low-density amorphous InGaZnO4 (mass density 5.53 g/cm³) containing an H_i defect, simulation cell of 168 atoms, sample ID 2, Fermi level at the conduction band bottom, energies vs. ½H2 / HISS (remark: a learned potential made the glass; not checked against measurements; includes a lasting rearrangement of the glass) / formation energy at the most stable site (charge -1, as a hydroxyl beside two trapped electrons) -0.01 eV